Simulation summary

compound; case; method; remark; result
pristine α-Al2O3(0001); ordered monolayer of the thiol C11H24OS (R-SH → RS* + H*, R = 11-hydroxyundecyl, H* on a surface anion), molecules packed at 5.11 per nm², 1 to a cell; rev-vdW-DF2; "this kind of calculation missed its lab check; such changes were mostly too negative"; vacuum level shift ΔE_vac on coating, excluding band bending 0.88 eV
(100) face of bare copper; ordered monolayer of the carboxylic acid C3H6O2 (R-COOH → RCOO* + ½ H2, R = ethyl), molecules packed at 4.51 per nm², 2 to a cell; rev-vdW-DF2; "this kind of calculation missed its lab check; such changes were mostly too negative"; ΔWF upon coating -0.84 eV
uncoated TiN(100) substrate; ordered monolayer of the phosphonic acid C10H6F17O3P (R-PO(OH)2 → RPO3* + H2, R = 1H,1H,2H,2H-perfluorodecyl), molecules packed at 3.2 per nm², 2 to a cell; optB88-vdW on rev-vdW-DF2 geometries; "this kind of calculation missed its lab check; such changes were mostly too negative; noisy by about 0.05 eV"; ΔWF upon coating 2.80 eV
(110) face of bare tungsten; ordered monolayer of the phosphonic acid C2H7O3P (R-PO(OH)2 → RPO3H* + ½ H2, R = ethyl), molecules packed at 3.54 per nm², 1 to a cell; rev-vdW-DF2; "this kind of calculation missed its lab check; such changes were mostly too negative"; ΔWF upon coating -2.09 eV
bare monoclinic HfO2(001); ordered monolayer of the amine C6H7N (R-NH2 → RNH2*, R = phenyl), 2.53 molecules per nm², 2 per cell; BEEF-vdW on rev-vdW-DF2 geometries; "this kind of calculation missed its lab check; such changes were mostly too negative; includes a rearrangement of the surface"; vacuum level shift ΔE_vac on coating, excluding band bending -1.48 eV
uncoated Cu2O(111) substrate; ordered monolayer of the alcohol C8H18O (R-OH → RO* + H*, R = octyl, H* on a surface anion), molecules packed at 3.23 per nm², 1 to a cell; r2SCAN+rVV10 on rev-vdW-DF2 geometries; "this kind of calculation missed its lab check; such changes were mostly too negative; a non-stoichiometric surface may be more stable; protons moved, so the layer isn't quite the equation's product; includes a rearrangement of the surface"; vacuum level shift ΔE_vac on coating, excluding band bending -1.95 eV
bare anatase TiO2(101); ordered monolayer of the amine C18H39N (R-NH2 → RNH2*, R = octadecyl), 2.58 molecules per nm², 1 per cell; r2SCAN+rVV10 on rev-vdW-DF2 geometries; "this kind of calculation missed its lab check; such changes were mostly too negative"; vacuum level shift ΔE_vac on coating, excluding band bending -1.83 eV
(111) face of bare gold; ordered monolayer of the phosphonic acid C12H27O3P (R-PO(OH)2 → RPO3* + H2, R = dodecyl), molecules packed at 3.43 per nm², 1 to a cell; rev-vdW-DF2; "this kind of calculation missed its lab check; such changes were mostly too negative; without the herringbone reconstruction"; ΔWF upon coating -0.08 eV